(100)-oriented Ti3Hf surface [Imm2], 7.5 Å thick film by PBEsol => surface energy per unit area 2.02 J/m2
(11-20)-oriented EuGe2-type calcium disilicide surface, 11.6 Å thick film by PBE+D4 (remark: doubtful: it includes the strain energy of another functional's geometry) => surface energy per unit area 0.90 J/m2
antifluorite Na2S [Fm-3m], (111) surface, 3.8 Å film by PBE+D3 (remark: doubtful: it includes the strain energy of another functional's geometry) => surface energy per unit area 0.44 J/m2
(100)-oriented Al2Ga2InAs5 surface [I-4m2], 8.1 Å thick film by PBEsol => surface energy per unit area 0.68 J/m2